DFT results

We ran r2SCAN on an O atom (bonded to 3 In and 1 Ga; 2.65 Å from the defect) at an O vacancy (charge 0; the missing O was bonded to 2 In and 1 Ga; nearest metals Ga at 1.6 Å, In at 1.7 Å, In at 2.5 Å, In at 3.5 Å and In at 3.5 Å) in a-InGaZnO4 (cooling rate 270 K/ps) (remark: such values missed their lab check; a learned potential made the glass) and found that its oxygen-17 quadrupolar coupling C_Q is 3.03 MHz and its asymmetry ηQ of the quadrupole coupling tensor is 0.40.